First-principles data

According to DFT-PBEsol, C$_{3}$Hf$_{5}$NbTa [P3m1, No. 156] has a volume of 15.9 Å³ per atom.
According to HSE06+BSE, AgBr$_{2}$Cl$_{2}$Cs$_{2}$Li [Pmm2, No. 25] has a binding energy of the lowest direct exciton of 0.960 eV, an energy of the lowest bright exciton of 3.572 eV, an onset of strong absorption (10 per μm) of 3.481 eV, a reflectance at 589 nm of 9.200 % and a refractive index at 589 nm of 1.871.